Calculated properties

GGA-PBEsol predicts that orthorhombic MoCo₂ in Immm, No. 71 has a volume of 11.7 Å^3/atom.

LDA predicts that rhombohedral barium cyanamide in R-3m, No. 166 has a volume of 19.4 Å^3/atom.

GGA-PBEsol predicts that rhombohedral PbB₂ZrS₆ in R-3, No. 148 has a volume of 21.6 Å^3/atom.

GGA-PBEsol predicts that monoclinic Ag₃TaS₂Te₂ in C2, No. 5 has a volume of 26.1 Å^3/atom.